According to r2SCAN on r2SCAN+rVV10 geometries, a C atom (in C2H6NSb; bonded to 3 H and N; one of 2 alike) of the adsorbed product of the step O-H* + O-Sb(NMe2)2* → (O)2Sb(NMe2)* + HNMe2 (earlier: Sb(NMe2)3 binds at O-H and loses NMe2 as HNMe2) on amorphous SiO₂ with 4.1 OH groups/nm² (coverage 0.69 × 10¹⁴ cm⁻²) (remark: one small patch, and a learned potential made the glass; the surface is metastable, as it has a lower form; the product may have lower forms; less sure, as electrons probably drifted into a level that the hole pulls down) has an atoms-in-molecules (AIM) charge on C with the core vacancy present and its charge counted of -0.74 e and a screening electrons gained by the adsorbate with the core hole (Bader count, which overstates charge transfer) of 0.10.